Simulation summary

compound  system  theory  remark  result
silanol-terminated SiO2 (α-cristobalite, (101) face) with 4.9 single ≡Si–OH sites per nm²  C atom (in C8H20HfN2; bonded to 2 H, N and C; C-N 1.45 Å, C-C 1.53 Å) of the adsorbed product of the step O-Hf(NEt2)3* + H → O-Hf(NEt2)2* + HNEt2 (earlier: Hf(NEt2)4 binds at O-H and loses NEt2 as HNEt2), areal coverage of 0.61 per square nanometer  HSE06 ΔSCF on r2SCAN+rVV10 geometries  not checked against measurements; the product may have lower forms  core-level C 1s binding-energy shift (relative to C bonded to 2 H, N and C in gaseous Hf(NEt2)4, a mean over 8 such atoms) 0.33 eV
SiO2/4H-SiC (polar faces)  C atom (bonded to 1 C at 1.56 Å and 3 Si at 1.91 to 1.94 Å; 1.7 Å from the defect's centre; 6.3 Å into the 4H-SiC from the interface at the Si face (0001) of 4H-SiC) at a Si vacancy (charge +1; spin moment 1 μB; 5.8 Å into the 4H-SiC from the interface at the Si face (0001) of 4H-SiC) in a stack  HSE06 ΔSCF  atoms' shifts narrowly missed their lab check; one small model of the interface; the mean of any spin-split line; atoms move off their sites  C 1s XPS chemical shift from the mean binding energy in the defect-free 4H-SiC interior 1.04 eV
hydroxylated monoclinic ZrO2(-111) surface (4.5 bridging OH/nm²)  C atom (bonded to 2 C and S) of intact adsorbed PhSH, areal coverage of 0.75 per square nanometer  HSE06 ΔSCF on r2SCAN+rVV10 geometries  not checked against measurements; at best metastable, as a reacted form is lower  core-level C 1s binding-energy shift (relative to C bonded to 2 C and S in gaseous PhSH) -0.60 eV
pristine Cu(111)  C atom (in CH3Cd; bonded to 3 H and Cd) of reacted CdMe2 (split into CH3Cd (on Cu) and CH3 (on Cu)), areal coverage of 1.14 per square nanometer  r2SCAN ΔSCF on r2SCAN+rVV10 geometries  not checked against measurements; other products may be lower; the hole is probably overscreened in this small cell; a charge-transfer final state, so the main line may lie higher  core-level C 1s binding-energy shift (relative to C bonded to 3 H and Cd in gaseous CdMe2, after adding the adsorbate-free surface's work function) -1.41 eV; final-state (screening) part of the C 1s shift (relative to C bonded to 3 H and Cd in gaseous CdMe2, after adding the adsorbate-free surface's work function) -2.05 eV